First-principles data

formula	space group	functional	remark	specific Sharvin conductance, (001) plane [×10¹⁵ S/m²]	specific Sharvin conductance, (100) plane [×10¹⁵ S/m²]	specific Sharvin conductance, (110) plane [×10¹⁵ S/m²]	specific Sharvin conductance, (101) plane [×10¹⁵ S/m²]	specific Sharvin conductance, (111) plane [×10¹⁵ S/m²]	ballistic conductance per area, mean over all planes [×10¹⁵ S/m²]
HfNi2Si2	I4/mmm, tetragonal	LAK	not checked against measurements	0.905	0.685	0.651	0.730	0.664	0.761